Calculations on RuCl4(ad) + SiI3(ad) → RuCl3(ad) + SiClI3(ad) on RuSi(110) (CsCl prototype, Ru/Si termination) with harmonic transition-state theory on r²SCAN+rVV10//rev-vdW-DF2 (remark: the same calculation in rev-vdW-DF2 missed its lab check on barriers; the path may rise further; only an estimate, as no saddle converged; further bonds break past the saddle) yield a common logarithm of the rate constant of the forward reaction in s⁻¹ per site, at 200 °C and unit coverages of -1.6, a common logarithm of the rate constant of the forward reaction in s⁻¹ per site, at 300 °C and unit coverages of 1.1, a common logarithm of the rate constant of the forward reaction in s⁻¹ per site, at 400 °C and unit coverages of 2.9 and a log10 of the site-normalized backward rate constant in s⁻¹ at unit coverages, 300 °C of 12.0. With harmonic transition-state theory on optB88-vdW//rev-vdW-DF2, we obtain for the reaction CHCHCCHO* → CHCHCCH* + O* on Cu(111) (remark: the same calculation in rev-vdW-DF2 missed its lab check on barriers) a log10 k<sub>f</sub>(200 °C) in s⁻¹ of -6.9, a log10 k<sub>f</sub>(300 °C) in s⁻¹ of -3.4, a log10 k<sub>f</sub>(400 °C) in s⁻¹ of -0.9 and a log10 of the site-normalized backward rate constant in s⁻¹ at unit coverages, 300 °C of 4.7. Calculations on the surface reaction CoCl<sub>2</sub>* + SiI<sub>3</sub>* ⟶ CoCl* + SiClI<sub>3</sub>* on the Si-terminated CoSi<sub>2</sub>(111) slab with harmonic transition-state theory on rev-vdW-DF2 (remark: this method missed its lab check on barriers; further bonds break past the saddle) yield a common logarithm of the rate constant of the forward reaction in s⁻¹ per site, at 200 °C and unit coverages of 2.6, a common logarithm of the rate constant of the forward reaction in s⁻¹ per site, at 300 °C and unit coverages of 4.5, a common logarithm of the rate constant of the forward reaction in s⁻¹ per site, at 400 °C and unit coverages of 5.8 and a log10 of the site-normalized backward rate constant in s⁻¹ at unit coverages, 300 °C of 13.1. With harmonic transition-state theory on rev-vdW-DF2, we obtain for Ti(N(CH<sub>3</sub>)<sub>2</sub>)2Cl<sub>2</sub>* + Al(CH<sub>3</sub>)<sub>2</sub>Cl* → Ti(N(CH<sub>3</sub>)<sub>2</sub>)2Cl* + Al(CH<sub>3</sub>)<sub>2</sub>Cl<sub>2</sub>* on the Al-terminated γ-TiAl(110) surface (remark: this method missed its lab check on barriers; close to its periodic image, so may depend on the cell's size; further bonds break past the saddle) a common logarithm of the rate constant of the forward reaction in s⁻¹ per site, at 200 °C and unit coverages of 3.4, a common logarithm of the rate constant of the forward reaction in s⁻¹ per site, at 300 °C and unit coverages of 5.0, a common logarithm of the rate constant of the forward reaction in s⁻¹ per site, at 400 °C and unit coverages of 6.2 and a log10 of the site-normalized backward rate constant in s⁻¹ at unit coverages, 300 °C of 4.8. With harmonic transition-state theory on rev-vdW-DF2, we obtain for splitting of chemisorbed AlClF into adsorbed AlF and a chlorine adatom on Al-terminated Al<sub>3</sub>Ti(110) (remark: this method missed its lab check on barriers) a log10 k<sub>f</sub>(200 °C) in s⁻¹ of 8.3, a log10 k<sub>f</sub>(300 °C) in s⁻¹ of 9.1, a log10 k<sub>f</sub>(400 °C) in s⁻¹ of 9.7 and a log10 of the site-normalized backward rate constant in s⁻¹ at unit coverages, 300 °C of 12.3. With harmonic transition-state theory on optB88-vdW//rev-vdW-DF2, we obtain for the reaction N2H4* → 2 NH2* on Ru(0001) (remark: the same calculation in rev-vdW-DF2 missed its lab check on barriers) a log10 k<sub>f</sub>(200 °C) in s⁻¹ of 11.0, a log10 k<sub>f</sub>(300 °C) in s⁻¹ of 11.4, a log10 k<sub>f</sub>(400 °C) in s⁻¹ of 11.7, a log10 of the site-normalized backward rate constant in s⁻¹ at unit coverages, 300 °C of -4.0 and a log10 of the reaction probability per incident gas molecule at 300 °C of 0.0. Calculations on the reaction Al(iPr-amd)(C2H5)* → Al(C2H5)* + iPr-amd* on Al/Ni-terminated NiAl(110) (iPr-amd: N,N'-diisopropylacetamidinate) with harmonic transition-state theory on rev-vdW-DF2 (remark: this method missed its lab check on barriers) yield a log10 k<sub>f</sub>(200 °C) in s⁻¹ of 1.4, a log10 k<sub>f</sub>(300 °C) in s⁻¹ of 3.4, a log10 k<sub>f</sub>(400 °C) in s⁻¹ of 4.8 and a log10 of the site-normalized backward rate constant in s⁻¹ at unit coverages, 300 °C of 6.0. With harmonic transition-state theory on RPBE//rev-vdW-DF2, we obtain for dissociation of adsorbed SiCl<sub>2</sub> into SiCl* and Cl* on Si-terminated C54 TiSi<sub>2</sub>(111) (remark: the saddle has no imaginary mode on a rigid slab; the surface itself rearranges) a log10 k<sub>f</sub>(200 °C) in s⁻¹ of 4.3, a log10 k<sub>f</sub>(300 °C) in s⁻¹ of 5.7, a log10 k<sub>f</sub>(400 °C) in s⁻¹ of 6.6, a log10 of the site-normalized backward rate constant in s⁻¹ at unit coverages, 300 °C of 7.8 and a log10 of the reaction probability per incident gas molecule at 300 °C of -0.7.